First-principles data

crystal	case	functional	remark	E_t − E_v (+2/+1), 4H-SiC [eV]	E_C − E(+2/+1) for 4H-SiC [eV]	defect level (+2/+1) above E_V of a-SiO2 [eV]	conduction band minimum of amorphous SiO2 minus the (+2/+1) charge transition level [eV]
a C vacancy near the interface of SiO2 on the polar faces of 4H-SiC	1.3 Å into the 4H-SiC from interface 1, the Si face, (0001), of 4H-SiC against SiO2, at a site bonded to 4 Si	HSE06	one site in one model; the defect moves or rebonds away from this site; this method missed its lab check	1.49	1.65	3.65	3.82